DFT results

| Compound | Space group | System | experiment | Functional | Remark | Result |
|---|---|---|---|---|---|---|
| tetragonal Ba₄CaZn | P4/mmm | (101)-oriented surface, 8.0 Å film | - | vdW-DF2 | - | workfunction 2.76 eV |
| tetragonal ZrGaAl₂ | I4/mmm | neutral v_{Al} defect, 36-atom cell, from the pure elements | - | PBEsol+SOC | - | formation energy 2.69 eV |
| hexagonal Sc₂AlN | P6₃/mmc | Zn_{Al} defect, 1 in 8 | - | DFT (r2SCAN) | - | lattice parameter along the a axis 3.207 Å; c-axis lattice parameter 14.47 Å; average nearest-neighbor distance at the 12-coordinate dopant site 3.107 Å; change in cell volume per atom -0.065 % |
| tetragonal NbPt₆Sn | P4/mmm | neutral Pt_{Nb} defect, 32-atom cell, from the pure elements | - | r2SCAN+SOC | - | formation energy 1.91 eV |
| tetragonal CsCu₄Se₃ | P4/mmm | neutral v_{Cu} defect, 32-atom cell | - | SOGGA | - | density of states within about 0.4 eV of the Fermi energy 0.535 states/eV per atom |
| tetragonal NaAgGa₂Se₄ | I4̄ | - | - | DFT-LDA | - | polycrystalline shear modulus in the Voigt-Reuss-Hill approximation 10.64 GPa; Young's modulus E in the Hill approximation 29.86 GPa; highest Gamma-point phonon wavenumber of the calculated cell 261.0 cm^-1; νH 0.404; isotropic aggregate VP 3.656 km/s; transverse wave speed cT in a polycrystalline solid 1.470 km/s |
| monoclinic ScNiAl₄ | P2₁/m | - | - | hybrid DFT (HSE06) | doubtful: it includes the strain energy of another functional's geometry | E_f -0.57 eV per atom |
| NiAs-type AlAs | P6₃/mmc | Ga_{Al} defect, 1 in 24 | - | r2SCAN+rVV10 | - | energy of substitution 0.77 eV |
| Pt2Sn | I4/mmm | - | - | HSEsol | - | calculated electronic band gap 0.00 eV |
| monoclinic SrZn₂F₆ | C2/m | (010)-oriented surface, 6.0 Å film | - | r2SCAN+SOC | - | valence band maximum below the vacuum level 7.42 eV |
| trigonal Cs₂Y₂S₃Te | P3m1 | neutral v_{Y} defect (next to 6 S), 32-atom cell, from the pure elements | - | DFT (r2SCAN) | - | formation energy 9.84 eV |
| hexagonal La₂Cu₂GeSn | P6̄m2 | - | - | hybrid DFT (HSE06) | - | calculated electronic band gap 0.00 eV |
| TiAuAl | - | (112̄0)-oriented slab, about 11 Å thick, with Ga for the outermost Al | - | HISS | - | density of states within about 0.2 eV of the Fermi energy 0.285 states/eV per atom; spin polarisation in the vicinity of the Fermi level -16.78 %; largest atomic spin magnetic moment 1.420 μB |
| monoclinic Sn₂MnTe₄ | C2/m | (100)-oriented surface, 6.8 Å film | - | DFT (r2SCAN) | - | density of states within about 0.2 eV of the Fermi energy 0.390 states/eV per atom; spin polarisation in the vicinity of the Fermi level 31.79 %; largest atomic spin magnetic moment 3.946 μB |
| rhombohedral Sb2Te3 | - | Lu substituting for Sb, 1 in 14 | undoped Sb2Te3 (R-3m): band gap = 0.3 eV (300 K) | HSE06+D3(BJ) | - | calculated widest gap in the density of states around EF 0.733 eV; calculated electronic gap between occupied and empty levels 0.733 eV |
| monoclinic CsRbSb₂S₄ | C2 | (100)-oriented surface, 19.7 Å film | - | hybrid DFT (HSE06) | - | electron affinity (EA) 2.42 eV |